First-principles data

Au₁₃Ge₂ (space group P1̄, no. 2) by r2SCAN meta-GGA => mean atoms-in-molecules (AIM) basin volume for Au 18.9 Å3, mean atoms-in-molecules (AIM) basin volume for Ge 14.1 Å3
Sc₆PdAs₂S₃ (space group C2/m, no. 12) by r2SCAN meta-GGA => shear modulus 53.5 GPa, Young's modulus E 135 GPa, Poisson's ratio σ 0.26, crystallographic density Dx 4.52 g/cm3, bulk modulus 95.7 GPa, universal anisotropy index A^U 0.68
BaAg3Sn (space group I4mm) by r2SCAN meta-GGA => density of electronic states at εF 0.36 per eV per atom
NdCu₉Al₂ (space group I4₁/amd, no. 141) by r2SCAN meta-GGA => atomic volume 13.9 Å³ per atom